Calculated properties

1. Cl-passivated Si(100)-2×1 with each dimer atom bonded to one Cl, reaction GeH4 → GeH3* + H* (opening one of the surface's Si-Si bonds), 1.18 nm² cell: r²SCAN+rVV10 (remark: this method missed its lab check on barriers; an approximate top, which may be no true saddle) transition-state energy relative to the adsorbed state 2.13 eV, transition-state energy relative to the separated reactants 1.99 eV
2. α-cristobalite SiO$_{2}$(101) functionalized with 4.9 NH$_{2}$ groups per square nanometer, reaction N-H* + InMe3 → N-InMe2* + CH4 (first ligand exchange), 1.63 nm² cell: r²SCAN+rVV10 (remark: this method missed its lab check on barriers; the surface is metastable, as it has a lower form) barrier height ΔE‡ referenced to the adsorbed reactant state 1.26 eV, transition-state energy relative to the separated reactants 0.12 eV, reverse barrier height measured from the adsorbed product state 1.58 eV